Calculated properties

1. NbNiP₂(11-20) (P6₃/mmc), film 8.4 angstroms in thickness: DFT (r2SCAN) surface energy 1.99 J m-2
2. Br₅ClCs₂Ti (I4mm): hybrid DFT (HSE06) unit-cell parameter a 7.720 Å, unit cell dimension c 10.92 Å, crystal density 3.819 g/cm³, average nearest-neighbor distance 2.772 Å, minimum atomic pair distance r_min 2.318 Å
3. AuBiO₆Sr₂ (C2/m), Y substitutional on Sr (YSr), 1/10 substitution: DFT (r2SCAN) calculated largest Eg near the Fermi energy 1.514 eV, calculated energy separation between the highest filled and lowest empty states 0.000 eV
4. InGaAl2N4 (Pm), neutral Al vacancy (site 3 of 4), 32-atom cell, from the pure elements: hybrid DFT (HSE06) (remark: doubtful: it includes the strain energy of another functional's geometry) defect formation enthalpy ΔHf 8.93 eV
5. O₂Ti (P6₃/mmc): hybrid DFT (HSE06) calculated Eg 5.00 eV; vs lab value: O2Ti (phase not stated): band gap = 3.0 eV (298 K)
6. Pb₃Se₂Te (P-3m1): DFT (r2SCAN) ΔHf -0.62 eV/atom
7. Hf₂N₄TiZr(010) (C2/m), film 6.3 angstroms in thickness: DFT (PBEsol) surface energy 3.01 J m-2
8. Co₂Ga₂Sr (I4/mmm), neutral missing Ga atom (VGa), 25-atom supercell, elemental reference states: PET-OMat-S (machine-learned potential) defect formation enthalpy ΔHf 2.08 eV
9. Co₄NiPt₄(110) (I4/mmm), film 11.2 angstroms in thickness: DFT (r2SCAN) (remark: doubtful: it includes the strain energy of another functional's geometry) surface energy 2.28 J m-2
10. B₂Nb₄PSn (P-6m2), neutral Sn self-interstitial (Snᵢ), 32-atom supercell, elemental reference states: SOGGA (remark: doubtful: it includes the strain energy of another functional's geometry) defect formation enthalpy ΔHf 6.03 eV
11. RbScTe₂ (P6₃/mmc), neutral Rb self-interstitial (Rbᵢ), supercell size: 32 atoms: DFT (r2SCAN) (remark: doubtful) cell spin magnetic moment 0.328 Bohr magnetons, largest single-site spin moment (m_max) 0.031 Bohr magnetons
12. HfRu₄Zr₅ (P4/mmm): DFT (PBEsol) ΔHf -0.50 eV/atom